First-principles data

When Ba1 Mo1 Sb2 (space group No. 139) is calculated with DFT-LDA (remark: doubtful), the DOS within ~0.2 eV of E$_{F}$ is 0.549 states/eV per atom.

When Mg1 Ni1 (space group No. 221) is calculated with GGA-PBE, the ρ is 4.865 g cm⁻³, the mean NN distance is 2.640 Å, the a-axis length is 3.048 Å and the Mg-site bond length averaged over the 8 nearest neighbours is 2.640 Å.

When ordered Zr$_{0.5}$Ti$_{0.5}$O$_{2}$ (space group No. 65) (+1.5% strain applied along the [010] axis) is calculated with PET-OMAD-S (machine-learned potential), the strain energy is 3.005 meV per atom and the uniaxial stress (+ tensile, − compressive) is 5.500 GPa.

When Eu5Ga2Al3Sn (space group P-6m2) is calculated with PBE+U, the total magnetic moment per atom is 0.0 Bohr magnetons per atom.